Simulation summary

Within B3LYP-D4/C-PCM, the transition state in the aqueous cleavage of the Si-N bond of Si(NHSiH3)2(OH)-NHSiH3 (a cluster model of silicon nitride) by water (3 further explicit waters, in pure water, direct path with no adduct; at this point: Si-O forms, Si-N breaks and 3 H transfers) is found to have an internuclear distance of the scissile Si–N bond to the leaving group of 2.428 angstrom, an imaginary frequency (absolute value) of 162 cm^-1, a Si-O distance (forming bond) of 1.905 angstrom and an angle between the incoming and leaving groups at the reaction center of 173 degrees.
A V_{Si}-Fᵢ pair in zinc blende Si₀.₅Ge₀.₅ (chemically ordered alloy, total spin moment of 0 μ_B in the +1 charge state and 1 μ_B in the 0 charge state) was studied in HSE06 + one-dimensional multiphonon theory (remark: the same atoms are lower as another defect; the carrier changes its orbital on the way; from an extrapolated curve; other routes probably dominate; such values missed their lab check badly, and real capture can be far faster), where its direct NMP electron capture cross section, 300 K, charge state +1 equals 1.5e-19 cm², its direct NMP electron capture cross section, 150 K, charge state +1 equals 8.8e-23 cm², its direct NMP electron capture cross section, 450 K, charge state +1 equals 4.9e-18 cm², its Cn (300 K, direct multiphonon capture, defect charge q = +1 before capture) equals 3e-12 cm³/s and its activation energy of the electron capture cross-section near 300 K, charge state +1 equals 0.25 eV.
Within HSE06 on r²SCAN geometries, an H on metal at interstitial H (charge -1) in amorphous In-Zn oxide (In:Zn = 1:1) (remark: such values missed their lab check, which had only other elements; a learned potential made the glass; some sites may ionize in a larger cell; some sites include a lasting rearrangement of the glass; most sites probably have a lower form) is found to have a ²H C_Q magnitude (mean of 16 sites) of 0.059 MHz, an unsigned quadrupolar coupling C_Q of the ²H nucleus, lowest value among 16 sites of 0.030 MHz, a ²H nuclear quadrupole coupling constant C_Q (absolute value, maximum over 16 sites) of 0.097 MHz, a 1σ dispersion in the magnitude of C_Q (e²qQ/h) for ²H over 16 sites of 0.018 MHz, a size of the quadrupole coupling C_Q of ²H (mean over the 3 sites where it's bonded to 2 In) of 0.050 MHz and a size of the quadrupole coupling C_Q of ²H (mean over the 6 sites where it's bonded to 1 In and 1 Zn) of 0.073 MHz.
The reaction N-H* + SiMe3(NMe2) → N-SiMe3* + HNMe2 (first ligand exchange) on amorphous Si3N4 with 4.3 NH2 and 4.3 NH per nm² (1.16 nm² simulation cell) was studied in r²SCAN+rVV10 (remark: its edge-sharing tetrahedra may be unusually reactive; one patch of a glass that a learned potential made), where its zero-point correction to ΔE_rxn, from the separated reactants to the separated products equals 0.05 eV.
the aqueous cleavage of the W-O bond of WO2(OH)-OWO2OH (a cluster model of WO3) by acid hydrolysis with H3O⁺ (3 further explicit waters, etchant at 1 mol/L, hydrolysis) was studied in ωB97M-V/C-PCM//B3LYP-D4 (remark: this method missed its lab check; probably too high, as the hydronium must stay beside the bond; the metal has fewer neighbors than in many solids, so may react far more easily than its film; the metal may hold too few waters; ωB97M-V's barriers on metals are below measured ones; forms with a further bridge, which can be much lower, were left out), where its maximum Gibbs energy rise from the reactants or any minimum to a later transition state at 25 °C equals 68.8 kJ mol⁻¹ and its common logarithm of the transition-state theory (TST) rate per bond per second in 1 molar etchant at 25 °C equals 0.7.
Al on Si's site next to F on O's site in α-quartz SiO2 (P3221) (charge -1, spin 1/2, about C1 symmetry) was studied in DD-PBE0 on HSE06 geometries (remark: this charge is never the stable one), where its integrated spin density summed over all Al sites equals 0.04 electrons, its integrated spin density summed over all F sites equals 0.14 electrons, its integrated spin density summed over all O sites equals 0.25 electrons and its integrated spin density summed over all Si sites equals 0.57 electrons.
A Zn atom (bonded to 4 O at 1.91 to 2.07 Å) in low-density amorphous structure of InGaZnO₄ at 4.75 grams per cubic centimetre (pristine structure from quench run 1) was studied in HSE06 on r²SCAN geometries (remark: such values missed their lab check; a learned potential made the glass), where its zinc-67 quadrupolar coupling C_Q equals -12.3 MHz.
Within scalar-relativistic r²SCAN, a pair of neutral Na and Ba atoms in vacuum (energetically most favorable electronic state identified) is found to have a ΔE from the lowest to the next-lowest electronic configuration found at R = 0.2 Å of 0.20 eV, a ΔE from the lowest to the next-lowest electronic configuration found at R = 0.25 Å of 0.32 eV, a ΔE from the lowest to the next-lowest electronic configuration found at R = 0.3 Å of 0.29 eV, a ΔE from the lowest to the next-lowest electronic configuration found at R = 0.35 Å of 0.06 eV, a ΔE from the lowest to the next-lowest electronic configuration found at R = 0.4 Å of 0.12 eV and a ΔE from the lowest to the next-lowest electronic configuration found at R = 0.45 Å of 0.21 eV.